DFT-r2SCAN gives an O vacancy holding one H (charge 0; as H on metal; the missing O was bonded to 2 In, 1 Ga and 1 Zn; nearest metals In at 2.0 Å, Zn at 2.2 Å, Ga at 2.4 Å, In at 2.9 Å and Ga at 3.5 Å) in amorphous In-Ga-Zn oxide (In:Ga:Zn = 2:3:1) (remark: not checked against measurements; a learned potential made the glass; it may ionize in a larger cell; this form is never the stable one in HSE06) an rms width of the whole ESR spectrum from In, Ga and H hyperfine coupling of 97.9 mT, a standard deviation of the full EPR spectrum due to In, Ga and H hyperfine splittings excluding the largest-contributing nucleus of 63.2 mT and a participation ratio (PR) of the spin density as a fraction of a roughly 170-atom cell of 0.040. DFT-r2SCAN predicts that an O vacancy with two H 3.0 Å away (charge +1; as H2; the missing O was bonded to 1 Ga and 2 Zn; the metals nearest to the vacant site are Ga at 1.8 Å, Zn at 2.6 Å, Zn at 2.8 Å, In at 3.1 Å and Ga at 3.7 Å) in low-density a-InGaZnO₄ (ρ = 4.75 g/cm³) (remark: not checked against measurements; a learned potential made the glass; the structure isn't a minimum in HSE06; this form is never the stable one in HSE06) has an rms width of the whole ESR spectrum from In, Ga and H hyperfine coupling of 118.4 mT, a standard deviation of the full EPR spectrum due to In, Ga and H hyperfine splittings excluding the largest-contributing nucleus of 3.3 mT and a participation ratio (PR) of the spin density as a fraction of a roughly 170-atom cell of 0.023. DFT-r2SCAN gives an O vacancy with one H 2.6 Å away (charge 0; as H on metal; the missing O was bonded to 3 In and 1 Zn; the metals nearest to the vacant site are In at 1.8 Å, Zn at 1.9 Å, In at 2.2 Å, In at 2.7 Å and In at 3.4 Å) in amorphous In-Zn-O with In:Zn = 2:1 (remark: not checked against measurements; a learned potential made the glass; the structure isn't a minimum in HSE06; it may ionize in a larger cell; this form is never the stable one in HSE06) an rms width of the whole ESR spectrum from In, Ga and H hyperfine coupling of 179.9 mT, a standard deviation of the full EPR spectrum due to In, Ga and H hyperfine splittings excluding the largest-contributing nucleus of 21.5 mT and a participation ratio (PR) of the spin density as a fraction of a roughly 170-atom cell of 0.062. LAK on r²SCAN geometries predicts that an O vacancy (charge +1; the missing O was bonded to 3 Ga; nearest metals Ga at 1.5 Å, Ga at 1.7 Å, Ga at 3.0 Å, Ga at 3.2 Å and Ga at 3.6 Å) in amorphous Ga-Zn oxide (Ga:Zn = 5:1) (remark: not checked against measurements; a learned potential made the glass; this form is never the stable one in HSE06) has an rms width of the whole ESR spectrum from In, Ga and H hyperfine coupling of 51.8 mT, a standard deviation of the full EPR spectrum due to In, Ga and H hyperfine splittings excluding the largest-contributing nucleus of 30.2 mT and a participation ratio (PR) of the spin density as a fraction of a roughly 170-atom cell of 0.048. LAK on r²SCAN geometries gives an O vacancy with one H 3.3 Å away (charge 0; as H on metal; the missing O was bonded to 1 Ga and 3 Zn; the metals nearest to the vacant site are Ga at 1.7 Å, In at 1.9 Å, Zn at 2.2 Å, Ga at 3.3 Å and In at 3.8 Å) in amorphous In-Ga-Zn oxide (In:Ga:Zn = 3:2:1) (remark: not checked against measurements; a learned potential made the glass; this form is never the stable one in HSE06) an rms width of the whole ESR spectrum from In, Ga and H hyperfine coupling of 157.8 mT, a standard deviation of the full EPR spectrum due to In, Ga and H hyperfine splittings excluding the largest-contributing nucleus of 33.8 mT and a participation ratio (PR) of the spin density as a fraction of a roughly 170-atom cell of 0.052.